Task: estimate the r²SCAN with HSE06 band edges result for aluminum replacing magnesium in LiNbO3-type MgSnO3 (in the growth that favours it most).
Answer: formation energy at the VBM for charge state +1 -2.87 eV and formation energy at the VBM for charge state 0 1.24 eV

Task: estimate the r²SCAN with HSE06 band edges result for a sodium interstitial in α-Al2O3 (in the growth that favours it most) (remark: further charges may be stable).
Answer: formation energy at the VBM for charge state +1 -0.47 eV

Task: estimate the r²SCAN with HSE06 band edges result for nitrogen replacing sulfur in ZnInPS in R3m (in the growth that favours it most).
Answer: formation energy at the VBM for charge state 0 2.41 eV and formation energy at the VBM for charge state -1 2.46 eV

Task: estimate the r²SCAN with HSE06 band edges result for the sodium self-interstitial in Na2HgO2 in I4/mmm (in the growth that favours it most) (remark: further charges may be stable).
Answer: formation energy at the VBM for charge state +1 -0.50 eV

Q: What does r²SCAN+rVV10 with HSE06 band edges give for nitrogen replacing sulfur in HgCd2S3 in Cc (site 4a at 0.37 0.25 0.63, in the growth that favours it most)?
A: The formation energy at the VBM for charge state +3 is 3.36 eV, the formation energy at the VBM for charge state +2 is 3.65 eV and the formation energy at the VBM for charge state -1 is 4.78 eV.

Task: estimate the r²SCAN with HSE06 band edges result for a barium monovacancy in Ba2SrTeO6 in R-3 (in the growth that favours it most) (remark: further charges may be stable).
Answer: formation energy at the VBM for charge state 0 4.02 eV, formation energy at the VBM for charge state -1 4.13 eV and formation energy at the VBM for charge state -2 5.50 eV

Task: estimate the r²SCAN with HSE06 band edges result for a magnesium monovacancy in Ca2Mg(PO4)2·2H2O in P-1 (in the growth that favours it most) (remark: further charges may be stable).
Answer: formation energy at the VBM for charge state +4 2.14 eV, formation energy at the VBM for charge state +2 2.05 eV, formation energy at the VBM for charge state +1 2.47 eV, formation energy at the VBM for charge state 0 3.70 eV, formation energy at the VBM for charge state -1 4.79 eV and formation energy at the VBM for charge state -2 7.16 eV

Q: What does r²SCAN with HSE06 band edges give for the barium self-interstitial in BaV8O21 in P-1 (in the growth that favours it most) (remark: further charges may be stable)?
A: The formation energy at the VBM for charge state +2 is -4.40 eV, the formation energy at the VBM for charge state +1 is -2.17 eV and the formation energy at the VBM for charge state 0 is 0.20 eV.